{"formula": "TiMoAlN", "sg": "#187", "xc": "PET-MAD-S 1.6 (machine-learned potential)", "volume per atom [Å³ per atom]": 13.1}